First-principles data

the reaction Mo(N(CH3)2)4* → Mo(CH3NCH2)(N(CH3)2)3* + H* on Mo(110) precovered with 14.3 Si per nm², 1.75 nm² cell | r2SCAN+rVV10//rev-vdW-DF2 (remark: the same calculation in rev-vdW-DF2 missed its lab check on clean surfaces' barriers; an adsorbed state may be short-lived; the surface itself rearranges) | reverse barrier referenced to the products adsorbed separately: 2.50 eV